compound & symmetry & functional & result \\
\hline
K2AuBi & Cmcm & r²SCAN+rVV10 & principal component of the electric field gradient at the gold site -42.5 ×10²¹ V/m²; electric field gradient asymmetry η at the gold nucleus 0.04 \\
Ba2PtAgZn & P21/m & DFT (r2SCAN) & principal component of the electric field gradient at the platinum site 25.2 ×10²¹ V/m²; electric field gradient asymmetry η at the platinum nucleus 0.44; electric field gradient asymmetry η at the silver nucleus 0.07 \\
ScHf2NiIr2Al3 & Amm2 & DFT (r2SCAN) & principal component of the electric field gradient at the hafnium site 17.7 ×10²¹ V/m²; electric field gradient asymmetry η at the hafnium nucleus 0.23 \\
MgAuGa5 & No. 123 & DFT (r2SCAN) & principal component of the electric field gradient at the gold site 6.52 ×10²¹ V/m²; electric field gradient asymmetry η at the gold nucleus 0.00 \\
Pd14AuSb & No. 38 & DFT (r2SCAN) & principal component of the electric field gradient at the gold site 15.0 ×10²¹ V/m²; electric field gradient asymmetry η at the gold nucleus 0.24; unsigned quadrupole coupling constant (QCC) of Au 198 MHz; frequency of the uppermost Au NQR line 100 MHz \\
AuPuI6 & No. 2 & r²SCAN+rVV10 & principal component of the electric field gradient at the gold site 13.3 ×10²¹ V/m²; electric field gradient asymmetry η at the gold nucleus 0.04; unsigned quadrupole coupling constant (QCC) of Au 176 MHz; frequency of the uppermost Au NQR line 87.9 MHz \\
BaAuP & No. 198 & r²SCAN+rVV10 & principal component of the electric field gradient at the gold site 60.2 ×10²¹ V/m²; electric field gradient asymmetry η at the gold nucleus 0.00 \\
Ac2MnIrO8 & P-1 & r²SCAN+U & principal component of the electric field gradient at the iridium site -8.86 ×10²¹ V/m²; electric field gradient asymmetry η at the iridium nucleus 0.79; unsigned quadrupole coupling constant (QCC) of Ir 175 MHz; frequency of the uppermost Ir NQR line 96.2 MHz \\
La2Ir3AuSn4 & P-4m2 & DFT (r2SCAN) & principal component of the electric field gradient at the gold site 6.43 ×10²¹ V/m²; electric field gradient asymmetry η at the gold nucleus 0.00 \\
Sr8Ir2In & No. 12 & DFT (r2SCAN) & principal component of the electric field gradient at the iridium site 4.06 ×10²¹ V/m²; electric field gradient asymmetry η at the iridium nucleus 0.70; unsigned quadrupole coupling constant (QCC) of Ir 80.2 MHz; frequency of the uppermost Ir NQR line 43.2 MHz \\
NbVIrPt & Pmmm & DFT (r2SCAN) & principal component of the electric field gradient at the iridium site -4.69 ×10²¹ V/m²; electric field gradient asymmetry η at the iridium nucleus 0.02; unsigned quadrupole coupling constant (QCC) of Ir 92.5 MHz; frequency of the uppermost Ir NQR line 46.3 MHz \\
Sr2HgF6 & Immm & DFT (r2SCAN) & principal component of the electric field gradient at the mercury site -1.11 ×10²¹ V/m²; electric field gradient asymmetry η at the mercury nucleus 0.90 \\
AgPtTe4 & No. 10 & r²SCAN+rVV10 & principal component of the electric field gradient at the platinum site 4.67 ×10²¹ V/m²; electric field gradient asymmetry η at the platinum nucleus 0.83 \\
K2AuVSe4 & No. 70 & r²SCAN+rVV10 & principal component of the electric field gradient at the gold site -12.0 ×10²¹ V/m²; electric field gradient asymmetry η at the gold nucleus 0.14 \\
AuSb(PO4)2 & No. 12 & DFT (r2SCAN) & principal component of the electric field gradient at the gold site -28.5 ×10²¹ V/m²; electric field gradient asymmetry η at the gold nucleus 0.04; unsigned quadrupole coupling constant (QCC) of Au 377 MHz; frequency of the uppermost Au NQR line 188 MHz \\
La2Y3Au2 & C2/m & DFT (r2SCAN) & principal component of the electric field gradient at the lanthanum site -9.96 ×10²¹ V/m²; electric field gradient asymmetry η at the lanthanum nucleus 0.37; unsigned quadrupole coupling constant (QCC) of La 49.6 MHz; frequency of the uppermost La NQR line 10.5 MHz; principal component of the electric field gradient at the gold site 24.4 ×10²¹ V/m²; electric field gradient asymmetry η at the gold nucleus 0.53 \\
Au2InGaO6 & No. 15 & DFT (r2SCAN) & principal component of the electric field gradient at the gold site 9.35 ×10²¹ V/m²; electric field gradient asymmetry η at the gold nucleus 0.52; unsigned quadrupole coupling constant (QCC) of Au 124 MHz; frequency of the uppermost Au NQR line 64.6 MHz \\
Th2Co2Au & Cmmm & DFT (r2SCAN) & principal component of the electric field gradient at the gold site -42.5 ×10²¹ V/m²; electric field gradient asymmetry η at the gold nucleus 0.07; unsigned quadrupole coupling constant (QCC) of Au 562 MHz; frequency of the uppermost Au NQR line 281 MHz \\
PtCuAgAu & No. 99 & DFT (r2SCAN) & principal component of the electric field gradient at the platinum site 4.72 ×10²¹ V/m²; electric field gradient asymmetry η at the platinum nucleus 0.00 \\
Sc2ZrIr & No. 63 & DFT (r2SCAN) & principal component of the electric field gradient at the iridium site 31.6 ×10²¹ V/m²; electric field gradient asymmetry η at the iridium nucleus 0.06; unsigned quadrupole coupling constant (QCC) of Ir 624 MHz; frequency of the uppermost Ir NQR line 312 MHz \\
Zr2Pd4Pt & C2/m & DFT (r2SCAN) & principal component of the electric field gradient at the platinum site -35.3 ×10²¹ V/m²; electric field gradient asymmetry η at the platinum nucleus 0.12 \\
YScIr & No. 62 & DFT (r2SCAN) & principal component of the electric field gradient at the iridium site -33.0 ×10²¹ V/m²; electric field gradient asymmetry η at the iridium nucleus 0.12; unsigned quadrupole coupling constant (QCC) of Ir 650 MHz; frequency of the uppermost Ir NQR line 326 MHz \\
Ca2IrGa3 & No. 166 & DFT (r2SCAN) & principal component of the electric field gradient at the iridium site 3.14 ×10²¹ V/m²; electric field gradient asymmetry η at the iridium nucleus 0.00 \\
Fe3Pd3Pt2 & No. 47 & DFT (r2SCAN) & principal component of the electric field gradient at the platinum site -5.79 ×10²¹ V/m²; electric field gradient asymmetry η at the platinum nucleus 0.87 \\
HgCd2SeS2 & No. 36 & r²SCAN+rVV10 & principal component of the electric field gradient at the mercury site -3.83 ×10²¹ V/m²; electric field gradient asymmetry η at the mercury nucleus 0.92; unsigned quadrupole coupling constant (QCC) of Hg 35.9 MHz; frequency of the uppermost Hg NQR line 20.3 MHz \\
CaIr4Zn8 & No. 139 & DFT (r2SCAN) & principal component of the electric field gradient at the iridium site -31.2 ×10²¹ V/m²; electric field gradient asymmetry η at the iridium nucleus 0.15 \\
Pt8Si & I4/mmm & DFT (r2SCAN) & principal component of the electric field gradient at the silicon site 0.13 ×10²¹ V/m² \\
Mn2Ni3Pt2 & C2/m & DFT (r2SCAN) & principal component of the electric field gradient at the platinum site 3.49 ×10²¹ V/m²; electric field gradient asymmetry η at the platinum nucleus 0.47 \\
YRuPtGe2 & No. 119 & DFT (r2SCAN) & principal component of the electric field gradient at the platinum site 3.51 ×10²¹ V/m²; electric field gradient asymmetry η at the platinum nucleus 0.00 \\
ScNiRhIr & No. 47 & DFT (r2SCAN) & principal component of the electric field gradient at the iridium site -13.1 ×10²¹ V/m²; electric field gradient asymmetry η at the iridium nucleus 0.29 \\
La4RhAgAu2 & R-3m & DFT (r2SCAN) & principal component of the electric field gradient at the gold site 4.41 ×10²¹ V/m²; electric field gradient asymmetry η at the gold nucleus 0.00 \\
CuAg5Au2 & No. 55 & DFT (r2SCAN) & principal component of the electric field gradient at the gold site -5.61 ×10²¹ V/m²; electric field gradient asymmetry η at the gold nucleus 0.27 \\